Compound; Space group; Case; Theory; Remark; ¹⁷⁷Hf A-tensor eigenvalue of smallest magnitude [MHz]; Intermediate-magnitude principal value of the ¹⁷⁷Hf hyperfine tensor [MHz]; Hafnium-177 hyperfine interaction tensor eigenvalue farthest from zero [MHz]
monoclinic HfO2; #14; zirconium–silicon complex (Zr_Hf–Si_Hf), charge -1, spin 1/2, about C1 symmetry, nucleus: Hf with 7 O at 2.03 to 2.24 Å, 3.46 Å from the atom with the most spin; HSE06; the isotropic part lacks core polarization; 14.2; 14.5; 17.2
HfZrO4; Pc; Al on Hf's site next to Y on Zr's site, polar orthorhombic phase, Hf and Zr in alternate (001) planes, charge -1, spin 1/2, about C1 symmetry, nucleus: Hf with 7 O at 2.02 to 2.37 Å, 2.37 Å from the atom with the most spin; HSE06; "this charge is never the stable one; the isotropic part lacks core polarization"; -11.6; -12.1; -12.9